{"formula": "Mo-Rh-Cu compound MoRh2Cu", "sg": "No. 139", "case": "(100) face, 3.8 Å thick layer", "xc": "PBEsol", "density of states within about 0.2 eV of the Fermi level [states/eV per atom]": 1.417}
{"formula": "V-Mn-Co compound V3Mn2Co", "sg": "No. 123", "xc": "r2SCAN", "remark": "doubtful", "density of states within about 0.2 eV of the Fermi level [states/eV per atom]": 0.504, "spin polarisation near the Fermi level [%]": 54.07, "largest spin moment on one atom [μB]": 1.362}
{"formula": "Cr-Fe-Ir compound CrFe3Ir4", "sg": "No. 139", "case": "(100) face, 7.5 Å thick layer", "xc": "r2SCAN", "remark": "doubtful: the cells may be in different spin or electronic states, so their differences needn't come from the stated change", "density of states within about 0.2 eV of the Fermi level [states/eV per atom]": 1.101, "spin polarisation near the Fermi level [%]": 3.78}
{"formula": "Ba-Mg-Pt-Au compound BaMg2PtAu", "sg": "No. 107", "case": "(100) face, 4.4 Å thick layer", "xc": "HSEsol", "remark": "doubtful", "density of states within about 0.2 eV of the Fermi level [states/eV per atom]": 0.591}
{"formula": "TaMo2S6 (tantalum molybdenum sulfide)", "sg": "No. 8", "case": "two-dimensional crystal, 2-layer stack", "xc": "vdW-DF3-opt2", "density of states within about 0.2 eV of the Fermi level [states/eV per atom]": 0.323}
{"formula": "In-Bi compound In4Bi", "sg": "No. 12", "xc": "PBEsol+D3(BJ)", "density of states within about 0.2 eV of the Fermi level [states/eV per atom]": 0.462}
{"formula": "Y-Au-Zn compound Y3Au2Zn3", "sg": "No. 63", "case": "(110) face, 8.1 Å thick layer", "xc": "PBEsol", "density of states within about 0.2 eV of the Fermi level [states/eV per atom]": 0.798}
{"formula": "Mg-Rh-Cu compound Mg4Rh3Cu", "sg": "No. 139", "case": "(100) face, 8.7 Å thick layer", "xc": "r2SCAN+rVV10", "density of states within about 0.2 eV of the Fermi level [states/eV per atom]": 0.379}
{"formula": "La3Ni2Ge2 (lanthanum nickel germanide)", "sg": "No. 71", "case": "(100) face, 8.5 Å thick layer", "xc": "HISS", "density of states within about 0.2 eV of the Fermi level [states/eV per atom]": 0.567}
{"formula": "Sc-Zr compound Sc3Zr", "sg": "No. 187", "case": "(11-20) face, 8.1 Å thick layer", "xc": "r2SCAN+SOC", "density of states within about 0.2 eV of the Fermi level [states/eV per atom]": 1.649}
{"formula": "Rh-Ni compound RhNi4", "sg": "No. 87", "case": "(110) face, 7.9 Å thick layer", "xc": "LDA", "density of states within about 0.2 eV of the Fermi level [states/eV per atom]": 1.671, "spin polarisation near the Fermi level [%]": -47.97, "largest spin moment on one atom [μB]": 0.793}
{"formula": "Mo-Rh-Pt compound Mo2Rh2Pt5", "sg": "No. 12", "case": "(100) face, 8.2 Å thick layer", "xc": "r2SCAN", "remark": "doubtful: the k-mesh, or the interpolation on it, may be too coarse", "density of states within about 0.2 eV of the Fermi level [states/eV per atom]": 0.908}